{"compound": "In2CoSn", "space_group": "P6_3/mmc, no. 194", "method": "PBEsol", "average volume per atom [Å³ per atom]": 19.9}
{"compound": "FePtPdNi", "space_group": "Pmm2, no. 25", "method": "MACE-MPA-0 (machine-learned potential)", "formation enthalpy [eV atom⁻¹]": -0.15}
{"compound": "Ni3Ag5", "space_group": "Cmmm, no. 65", "system": "spin polarisation off", "method": "r²SCAN", "remark": "doubtful: it includes the strain energy of another functional's geometry", "energy with respect to the ferromagnetically initialized state [meV per Ni atom]": 14.63}
{"compound": "La2Rh2PdSi3", "space_group": "Amm2, no. 38", "method": "r²SCAN", "formation enthalpy [eV atom⁻¹]": -1.11}
{"compound": "ZrRu6Si5", "space_group": "Cmmm", "method": "PET-OMat-S (machine-learned potential)", "formation enthalpy [eV atom⁻¹]": -0.63}
{"compound": "Cd4Zn4Se7Te", "space_group": "P3m1", "method": "optB88-vdW", "theoretical E_gap [eV]": 0.00}
{"compound": "Ti3TaAl2C2", "space_group": "P-3m1, no. 164", "method": "PET-MAD-S 1.6 (machine-learned potential)", "single-crystal elastic constant C44 [GPa]": 121.8, "VRH Poisson's ratio": 0.189, "longitudinal wave speed cL in a polycrystal [km s⁻¹]": 7.003, "transverse elastic wave velocity in the polycrystal [km s⁻¹]": 4.335, "Debye temperature from elastic wave velocities [K]": 590.6}
{"compound": "RhAl2Cu2", "space_group": "P4/m", "system": "-0.5% biaxial strain in the (001) plane", "method": "LDA+SOC", "density of states within about 0.2 eV of the Fermi energy [states/eV per atom]": 0.408}
{"compound": "Ru3Si4", "space_group": "C2/m, no. 12", "method": "r²SCAN", "average first-shell bond length around the Ru site [angstrom]": 2.610}
{"compound": "PbSn2S3", "space_group": "P-3m1, no. 164", "method": "LDA", "formation enthalpy [eV atom⁻¹]": -0.55}
{"compound": "Mo2Co3Al", "space_group": "P4/mmm, no. 123", "method": "PET-OMat-S (machine-learned potential)", "Debye temperature from elastic wave velocities [K]": 519.6}
{"compound": "Ba2HfFeO6", "space_group": "Fm-3m, no. 225", "method": "rMS-RPBEl", "net magnetization [μB per atom]": 0.20}
{"compound": "SnHg2Cd3Se6", "space_group": "C2, no. 5", "system": "lattice fixed to that of SnHg2Zn3Se6", "method": "r²SCAN", "average nearest-neighbour interatomic distance [angstrom]": 2.763, "average distance from the Cd site to its 6 nearest neighbors [angstrom]": 2.773}
{"compound": "Ca2In3Cu2", "space_group": "C2/m", "method": "PBEsol", "theoretical E_gap [eV]": 0.00}
{"compound": "Sn3PbO8", "space_group": "Pm, no. 6", "system": "(001) in-plane biaxial strain of +2%, no out-of-plane cell relaxation", "method": "HSE06", "theoretical lowest direct bandgap [eV]": 1.773, "median photon energy hν for optical transitions [eV]": 8.438}
{"compound": "V3Te4", "space_group": "C2/m, no. 12", "system": "applied [100]–[010] shear of +4.5%", "method": "PBEsol+DMFT", "largest screened d-shell local moment in the paramagnetic phase [μB]": 2.345, "highest instantaneous on-site magnetic moment of the d electrons [μB]": 2.767}
{"compound": "Ag2Cu2Zn", "space_group": "R-3m, no. 166", "method": "optB88-vdW", "remark": "doubtful: it includes the strain energy of another functional's geometry", "formation enthalpy [eV atom⁻¹]": 0.06}
{"compound": "CrCo4Ga3", "space_group": "P4/mmm", "system": "at 16 GPa", "observed": "CoCr0.25Ga0.75 (alloy) at ambient pressure: saturation moment per atom 0.35 μB (0 K, quenched, bulk magnetic measurements)", "method": "HSE06", "net magnetization [μB per atom]": 0.61}
{"compound": "Nb3W", "space_group": "Immm", "method": "r²SCAN", "density of states within about 0.2 eV of the Fermi energy [states/eV per atom]": 1.017, "⟨vF⟩ [10⁵ m/s]": 4.810, "arithmetic mean of the Voigt and Reuss shear moduli [GPa]": 37.58, "Young's modulus (Voigt–Reuss–Hill average) [GPa]": 106.2, "VRH Poisson's ratio": 0.413, "longitudinal wave speed cL in a polycrystal [km s⁻¹]": 4.788}
{"compound": "PdGe", "space_group": "Cmcm, no. 63", "method": "r²SCAN", "ρ_calc [g/cm3]": 8.802, "average nearest-neighbour interatomic distance [angstrom]": 2.571, "a [angstrom]": 3.747, "lattice constant b [angstrom]": 6.488, "c [angstrom]": 5.558, "average distance from the Ge site to its 6 nearest neighbors [angstrom]": 2.571}
{"compound": "Sn3Ge4Si3", "space_group": "Imm2", "system": "+1.5% biaxial strain in the (001) plane, other dimensions held", "method": "HSE06", "theoretical E_gap [eV]": 0.56}
{"compound": "MnRh2Pb4", "space_group": "P4/mmm, no. 123", "method": "MACE-MPA-0 (machine-learned potential)", "remark": "not the ground state", "bulk elastic modulus [GPa]": 70}
{"compound": "CdSe", "space_group": "P6_3/mmc, no. 194", "observed": "CdSe (hexagonal, P63mc): band gap 1.7 eV", "method": "HSE06", "remark": "doubtful", "theoretical E_gap [eV]": 0.82}
{"compound": "Co8P8Te5Se3", "space_group": "P1, no. 1", "system": "(001)-plane biaxial strain: -3%", "method": "PBEsol", "electron effective mass m* [m0]": 1.58}